Calculated properties

Compound	Symmetry	System	Theory	Result
hexagonal BrF2Rb	No. 194	(0001) biaxial strain, ε = -1%	AM05	calculated bandgap 2.59 eV
monoclinic As2In4NP	No. 8	under uniaxial strain of +2% in the [001] direction	HSE06	cell volume per atom 24.2 Å³/atom
tetragonal GaNb2	No. 139	-	HSE06	calculated bandgap 0.00 eV
tetragonal O5Sr4Zn	No. 139	-	rigid-ion Morse (force field)	Hill shear modulus 43.70 GPa; E_Hill 110.8 GPa; elastic stiffness c11 127.9 GPa; elastic stiffness c12 67.02 GPa; elastic stiffness c13 35.48 GPa; elastic stiffness c33 183.5 GPa